Calculated properties

According to GGA-PBEsol, CoVSi (110) (F-43m) (15.3 Å thick) (remark: doubtful: it includes the strain energy of another functional's geometry) has a surface energy γ of 3.1 J m⁻².
According to GGA-PBE, RbC8 (10-10) (P6/mmm) (8.6 Å thick) has a surface energy γ of 2.5 J m⁻².
At the MACE-MPA-0 (machine-learned potential) level, Mg2PCl (11-20) (P-6m2) (6.7 Å thick) shows a surface energy γ of 0.3 J m⁻².
At the MACE-MPA-0 (machine-learned potential) level, the (100) surface of GeSiO4 (Pmn21) (4.2 Å film) shows a surface energy γ of 1.8 J m⁻².
According to PET-OMat-S (machine-learned potential), Ni2SiGe (110) (Pmc21) (8.7 Å thick) has a surface energy γ of 1.2 J m⁻².
At the GGA-PBE level, TaTiCN (11-20) (R3m) (4.6 Å thick) (remark: doubtful: it includes the strain energy of another functional's geometry) shows a surface energy γ of 3.2 J m⁻².
At the PET-OMAD-S (machine-learned potential) level, α-quartz GeO2 (0001) (P3121) (9.5 Å thick) shows a surface energy γ of 0.7 J m⁻².
At the PET-OMAD-S (machine-learned potential) level, SbVTe4 (100) (Pmn21) (5.4 Å thick) shows a surface energy γ of 0.3 J m⁻².
According to r²SCAN, zircon-type HfSiO4 (110) (4.7 Å thick) (remark: doubtful: it includes the strain energy of another functional's geometry) has a surface energy γ of 1.5 J m⁻².
According to DFT-LDA, Pb2SSe (010) (C2/m) (8.4 Å thick) has a surface energy γ of 0.4 J m⁻².
According to PET-OMat-S (machine-learned potential), TaCrO4 (010) (Cmmm) (9.8 Å thick) has a surface energy γ of 0.6 J m⁻².
At the PW91 level, the (100) face of güggenite (Cu2MgO3) (4.1 Å thick) (remark: doubtful: it includes the strain energy of another functional's geometry) shows a surface energy γ of 1.1 J m⁻².
At the PET-OMAD-S (machine-learned potential) level, CdAs (010) (Pbca) (7.8 Å thick) shows a surface energy γ of 0.5 J m⁻².
At the r²SCAN level, half-Heusler FeTaSb (110) (10.5 Å thick) (remark: doubtful) shows a surface energy γ of 2.2 J m⁻².
According to DFT-LDA, SnBeAs2 (11-20) (R3m) (4.0 Å thick) (remark: doubtful: it includes the strain energy of another functional's geometry) has a surface energy γ of 0.7 J m⁻².
At the DFT-LDA level, Al2CaSi2 (11-20) (P-3m1) (4.2 Å thick) (remark: doubtful: it includes the strain energy of another functional's geometry) shows a surface energy γ of 1.0 J m⁻².
At the r²SCAN level, the (010) surface of orthorhombic MgSiN2 (Pna21) (12.9 Å film) shows a surface energy γ of 2.2 J m⁻².
At the WC level, NbP (110) (I41md) (3.5 Å thick) (remark: doubtful: it includes the strain energy of another functional's geometry) shows a surface energy γ of 2.4 J m⁻².
At the PBE+D3(BJ) level, Mg2Au3 (0001) (P-3m1) (16.8 Å thick) (remark: doubtful: it includes the strain energy of another functional's geometry) shows a surface energy γ of 1.1 J m⁻².
At the r2SCAN+SOC level, Mo2WC3 (11-20) (P-6m2) (7.2 Å thick) (remark: doubtful: it includes the strain energy of another functional's geometry) shows a surface energy γ of 3.8 J m⁻².
At the PBE+D3(BJ) level, Si2CGe (11-20) (R3m) (8.5 Å thick) (remark: doubtful: it includes the strain energy of another functional's geometry) shows a surface energy γ of 0.6 J m⁻².
Experimentally, ZrO2 (monoclinic, P21/c) has a mean surface energy of 2.9 J/m² (surface enthalpy, hydrated surface, averaged over facets, calorimetry on nanoparticles). According to GGA-PBEsol, the (001) surface of monoclinic ZrO2 (P21/c) (10.4 Å film) has a surface energy γ of 1.5 J m⁻².
At the GGA-PBEsol level, WC-type NbN (11-20) (8.8 Å thick) shows a surface energy γ of 3.2 J m⁻².
According to SevenNet-0 (machine-learned potential), delafossite InCuO2 (11-20) (8.4 Å thick) has a surface energy γ of 0.7 J m⁻².
At the PET-OMAD-S (machine-learned potential) level, Ga2In3PAs4 (100) (Imm2) (6.3 Å thick) shows a surface energy γ of 0.6 J m⁻².
According to r²SCAN, rutile-type WO2 (100) (7.5 Å thick) has a surface energy γ of 1.9 J m⁻².
At the LAK level, the (001) surface of Al4GeO8 (C2/m) (7.6 Å film) (remark: doubtful: it includes the strain energy of another functional's geometry) shows a surface energy γ of 1.5 J m⁻².
According to vdW-DF-cx, the (11-20) surface of PbCdSSe (R3m) (4.1 Å film) (remark: doubtful: it includes the strain energy of another functional's geometry) has a surface energy γ of 0.4 J m⁻².
According to PET-OMat-S (machine-learned potential), the (10-10) surface of HfZr2N3 (P-3m1) (8.3 Å film) has a surface energy γ of 2.3 J m⁻².
At the rVV10 level, CoB (100) (Pnma) (10.2 Å thick) (remark: doubtful: it includes the strain energy of another functional's geometry) shows a surface energy γ of 3.2 J m⁻².
According to GGA-PBE, Al2PAs (110) (Pmn21) (10.2 Å thick) (remark: doubtful: it includes the strain energy of another functional's geometry) has a surface energy γ of 0.7 J m⁻².
At the DFT-LDA level, FeNaAs (100) (P4/nmm) (5.8 Å thick) (remark: doubtful: it includes the strain energy of another functional's geometry) shows a surface energy γ of 1.2 J m⁻².